Calculated properties

amorphous SiO2 with 2.1 OSiMe3 and 2.1 OH per nm², surface C atom (bonded to 3 H, and to C of the adsorbate; 0.3 Å below the adsorbate-free surface's top heavy atom) beside reacted acetic acid (turned into C3H7O2 (with CH3 from the slab, on Si)), coverage 0.69 per nm² | r2SCAN ΔSCF on r2SCAN+rVV10 geometries (remark: its lab check passed, but had no case like this; one small patch, and a learned potential made the glass; the surface is metastable, as it has a lower form; other products may be lower) | BE(C 1s) relative to E_vac of the surface prior to adsorption (single-line experimental calibration): 289.54 eV